Computed values

With HSE06, we obtain for oxygen interstitial defect in amorphous In-Ga-Zn oxide of metal composition In:Ga:Zn = 1:3:2 (at a site where it rests at charge 0 as a peroxide ion, with O bonded to Zn at 2.06 Å, In at 2.16 Å, Zn at 2.17 Å, and O bonded to Zn at 1.94 Å, Zn at 1.99 Å) (remark: a learned potential made the glass; not checked against measurements, and a related check on crystals missed; a single hole may be bound too weakly; one site in one model) an effective correlation energy U of -0.38 eV.